HSE06, on the structure from r2SCAN predicts that rhombohedral BiFeO3 (space group R3c) has an electronic part of the relative permittivity (εel) of 6.31.